Simulation summary

## diamond cubic Si (space group Fd3̄m, cubic), complex formed by the H interstitial and a substitutional Au dopant, charge 0, spin 1, about Cs symmetry, nucleus: Si with 4 Si at 2.35 to 2.36 Å, 3.77 Å from the atom with the most spin, mean of 2 alike
DD-PBE0 on HSE06 geometries results
remark: the ground state is unsure; the isotropic part lacks core polarization
²⁹Si isotropic hyperfine coupling constant: -8.85 MHz
anisotropic ²⁹Si hyperfine constant b (A∥ = a + 2b): -2.22 MHz

## 4H-CSi, complex formed by a vacancy on the Si sublattice and a F dopant on a C site, 4H polytype, charge +1, spin 1, on the hexagonal site of Si and the quasi-cubic site of C, about Cs symmetry, nucleus: Si with 4 C at 1.83 to 1.90 Å, 1.83 Å from the atom with the most spin, mean of 2 alike, the lower in isotropic coupling's size of 2 such
HSE06 results
remark: the isotropic part lacks core polarization
²⁹Si isotropic hyperfine coupling constant: 10.4 MHz
anisotropic ²⁹Si hyperfine constant b (A∥ = a + 2b): -0.59 MHz

## beta-N₄Si₃, Y dopant on a Si site, charge +1, spin 1, about Cs symmetry, nucleus: Si with 4 N at 1.73 to 1.75 Å, 3.32 Å from the atom with the most spin, mean of 2 alike
PBEsol on HSE06 geometries results
remark: the isotropic part lacks core polarization
²⁹Si isotropic hyperfine coupling constant: 2.86 MHz
anisotropic ²⁹Si hyperfine constant b (A∥ = a + 2b): -0.38 MHz